Computed values

| Crystal | Space group | Functional | G_Hill [GPa] | E_VRH [GPa] | Poisson's ratio from the Hill-averaged bulk and shear moduli | Polycrystalline longitudinal sound velocity [km/s] | Transverse elastic wave velocity in the polycrystal [km/s] | θ_D^el [K] |
|---|---|---|---|---|---|---|---|---|
| PdPt6 | C2/m | PET-OMat-S (machine-learned potential) | 42.48 | 120.2 | 0.414 | 3.866 | 1.477 | 199.8 |